Calculated properties

When GdPtSn3 (space group Pm-3m) is calculated with PBE+U, the atomic volume is 23.9 Å³ per atom.

We ran DFT-LDA on TeMoO6 (space group P4mm) and found that its atomic volume is 14.0 Å³ per atom.

We ran GW (G₀W₀@PBE) on HfSnO4 (space group Cmmm) (+1% uniaxial strain along [001]) and found that its calculated min. direct gap is 3.663 eV.

We ran GGA-PBEsol on LaNi3 (space group R-3m) (+0.5% biaxial strain in the (0001) plane) and found that its E_strain is 0.518 meV per atom and its avg. in-plane stress (+ = tension) is 1.124 GPa.

When EuPdCdIn (space group F-43m) is calculated with MACE-MPA-0 (machine-learned potential), the formation energy from the elements is -0.38 eV/atom.

We ran r²SCAN on TaWC2 (space group P4/mmm) (+1.2% biaxial strain in the (100) plane) and found that its atomic volume is 10.9 Å³ per atom.

We ran WC on LiBeBi (space group P4/nmm) (remark: doubtful; without LO-TO splitting) and found that its top zone-centre optical mode is 529 1/cm.

When BaSrRu2O6 (space group Amm2) (+1% uniaxial strain along [001]) is calculated with vdW-DF-cx, the atomic volume is 12.7 Å³ per atom.